With GGA-PBEsol, we obtain for the hafnium chromium nitride Hf4CrN5 in I4/m, #87 (-1% biaxial strain parallel to (001)) an average DOS within approximately ±0.2 eV of the Fermi level of 0.347 states/eV per atom, a degree of spin polarisation around E_F of 7.24 %, a largest single-site spin moment (m_max) of 1.908 μ_B, a strain energy per atom of 4.870 meV atom⁻¹ and a mean in-plane normal stress in the tension-positive convention of -7.335 GPa.

With GGA-PBEsol, we obtain for O2PtS2Sr2 in Imm2, #44 (ε_[001] = -1%, uniaxial) (remark: doubtful) an average DOS within approximately ±0.2 eV of the Fermi level of 0.179 states/eV per atom.

Calculations on a 2D slab of vanadium niobium sulfide VNbS4 with optB86b-vdW yield an average DOS within approximately ±0.2 eV of the Fermi level of 0.886 states/eV per atom.

With RPBE, we obtain for cubic Heusler GaMnNi2 an average DOS within approximately ±0.2 eV of the Fermi level of 0.705 states/eV per atom, an avg. Fermi velocity v_F of 4.206 10⁵ m/s, a degree of spin polarisation around E_F of -35.48 % and a largest single-site spin moment (m_max) of 3.400 μ_B. Experiment gives it an ordered moment of 2.27 μB (for Mn, 230 K, Mn on Mn site).

Calculations on the W-Ir-Pt compound W2IrPt in Pmm2, #25 with WC yield an average DOS within approximately ±0.2 eV of the Fermi level of 0.487 states/eV per atom and an avg. Fermi velocity v_F of 5.242 10⁵ m/s.

With AM05, we obtain for the Co-Pt-Ni compound CoPt2Ni in Pmmm, #47 (-3% biaxial strain parallel to (001)) an average DOS within approximately ±0.2 eV of the Fermi level of 1.237 states/eV per atom, an avg. Fermi velocity v_F of 3.040 10⁵ m/s, a degree of spin polarisation around E_F of -34.41 % and a largest single-site spin moment (m_max) of 1.768 μ_B.

With LDA, we obtain for C2SiW in Pmn21, #31 (+1.5% biaxial strain parallel to (010)) an average DOS within approximately ±0.2 eV of the Fermi level of 0.432 states/eV per atom.

With GGA-PBE, we obtain for the Pt-Pd compound PtPd in I41/amd, #141 (sheared by +1.2% between the [001] and [110] axes) an average DOS within approximately ±0.2 eV of the Fermi level of 2.001 states/eV per atom, an avg. Fermi velocity v_F of 2.627 10⁵ m/s, a strain energy per atom of 0.464 meV atom⁻¹ and a shear stress component of 0.855 GPa.

With LDA, we obtain for the Ti-Al compound TiAl in P4/nmm, #129 (ε_[110] = +2%, uniaxial) an average DOS within approximately ±0.2 eV of the Fermi level of 0.951 states/eV per atom.

With r²SCAN+rVV10, we obtain for NbPtS2Se2 in C2/m, #12 (cell parameters taken from TiPtS2Se2) an average DOS within approximately ±0.2 eV of the Fermi level of 0.569 states/eV per atom.

With GGA-PBE, we obtain for CdSeSnTe in P4/mmm, #123 (cell parameters taken from SnGeSeTe) an average DOS within approximately ±0.2 eV of the Fermi level of 0.193 states/eV per atom and an avg. Fermi velocity v_F of 6.982 10⁵ m/s.

Calculations on AsCdClHg in P3m1, #156 with LDA yield an average DOS within approximately ±0.2 eV of the Fermi level of 0.154 states/eV per atom and an avg. Fermi velocity v_F of 3.846 10⁵ m/s.

Calculations on CSiTi2 in Pmc21, #26 with r²SCAN (remark: doubtful) yield an average DOS within approximately ±0.2 eV of the Fermi level of 0.225 states/eV per atom.

With r²SCAN, we obtain for BP in P-6m2, #187 an average DOS within approximately ±0.2 eV of the Fermi level of 0.290 states/eV per atom and an avg. Fermi velocity v_F of 15.21 10⁵ m/s.

With TPSS, we obtain for PtSSe in P-6m2, #187 an average DOS within approximately ±0.2 eV of the Fermi level of 0.566 states/eV per atom.

Calculations on the Ir-Cu compound IrCu2 in P-3m1, #164 (-4.5% biaxial strain parallel to (0001), zero out-of-plane strain) with GGA-PBEsol yield an average DOS within approximately ±0.2 eV of the Fermi level of 0.538 states/eV per atom and a strain energy per atom of 119.2 meV atom⁻¹.